Calculated properties

ωB97X-D3(BJ) run on gaseous Rh(C2H5)2Cl finished: magnitude of the dipole moment = 5.50 D
ωB97X-D3(BJ) run on gaseous MoO(CH3N(CH3)NH)F3 finished: magnitude of the dipole moment = 8.07 D